Computed values

gaseous VH3, name: vanadium trihydride by ωB97X-D3(BJ) → ZPE 0.422 eV